## hexagonal Ta3Te4 [P63/m]
DFT (r2SCAN) results
formation energy per atom: -0.34 eV per atom

## cubic AgGaY2 [Fm-3m]
optPBE-vdW results
formation energy per atom: -0.51 eV per atom

## Zn4TeSeCl4 [C2/m]
HSE06+D3(BJ) results
remark: doubtful: it relaxed to a cell whose proportions differ from the given one's by over 8%
formation energy per atom: -0.88 eV per atom

## tetragonal WMoO5 [I4mm]
DFT-PBEsol results
formation energy per atom: -1.90 eV per atom

## tetragonal InPd6Zr [P4/mmm]
DFT-PBEsol results
formation energy per atom: -0.70 eV per atom

## orthorhombic TaLuN2O [Pmc21]
AM05 results
formation energy per atom: -2.07 eV per atom

## orthorhombic AlRu4Ti3 [Pmmm]
vdW-DF3-opt1 results
remark: doubtful: it includes the strain energy of another functional's geometry
formation energy per atom: -0.78 eV per atom

## cubic AlZnCuTi [F-43m]
DFT-PBEsol results
formation energy per atom: -0.22 eV per atom

## trigonal MgCd5Se4Te2 [P3m1]
r2SCAN+rVV10 results
formation energy per atom: -0.75 eV per atom

## hexagonal Al6Zn2Ru [P-62m]
TM results
formation energy per atom: -0.17 eV per atom

## monoclinic GaKSSe [C2/m]
rVV10 results
formation energy per atom: -0.89 eV per atom

## rhombohedral TiCu2Br6 [R-3]
r2SCAN+rVV10 results
formation energy per atom: -1.08 eV per atom